First-principles data

Within DD-PBE0 on HSE06 geometries, a C_Si-Sb_Si pair in diamond cubic Si (charge 0, spin 1/2, about C3v symmetry, nucleus: Si with 1 C at 1.94 Å and 3 Si at 2.36 to 2.41 Å, 1.94 Å from the atom with the most spin, mean of 3 alike) (remark: the isotropic part lacks core polarization) is found to have an isotropic ²⁹Si hyperfine coupling a of 7.21 MHz and an axial ²⁹Si hyperfine coupling b (A∥ = a + 2b) of -0.60 MHz.